{"formula": "Ca2MgS3", "sg": "Immm", "xc": "DSH", "median energy of the optical transitions [eV]": 8.432}
{"formula": "FeCr2S4", "sg": "C2/m", "xc": "HSE06", "density of states within about 0.2 eV of the Fermi level [states/eV per atom]": 0.249}
{"formula": "NbWMo2Si8", "sg": "I4/mmm", "xc": "mBEEF", "density of states within about 0.4 eV of the Fermi level [states/eV per atom]": 0.219}
{"formula": "Ga3AlN2P2", "sg": "Amm2", "case": "neutral Al-on-Ga antisite (site 2 of 2), 32-atom cell", "xc": "r2SCANh", "calculated widest gap near the Fermi level [eV]": 0.457, "calculated gap between filled and empty levels [eV]": 0.457}
{"formula": "SrNb₂O₆", "sg": "C2/m", "xc": "r²SCAN", "remark": "doubtful", "hole mass (harmonic mean over directions) [m_e]": 1.357}
{"formula": "Ge₂Si₅", "sg": "C2/m", "xc": "HSE06", "lattice constant a [Å]": 16.95, "lattice constant b [Å]": 3.896, "lattice constant c [Å]": 9.529, "density [g/cm³]": 3.253, "mean distance to the nearest neighbour [Å]": 2.369, "β of the conventional cell [°]": 112.0}
{"formula": "SrCuMnSe₃", "sg": "P2₁/m", "case": "V_Sr[0] center, 24-site supercell", "xc": "EV93", "density of states within about 0.4 eV of the Fermi level [states/eV per atom]": 0.458, "spin polarisation near the Fermi level [%]": 72.52, "net spin moment of the cell [μB]": 14.15, "largest spin moment on one atom [μB]": 3.872}
{"formula": "BaSrCrO₄(010) slab", "sg": "P2₁/m", "case": "5.8 Å thick film", "xc": "r2SCAN+rVV10", "net magnetic moment [μB/atom]": 0.29}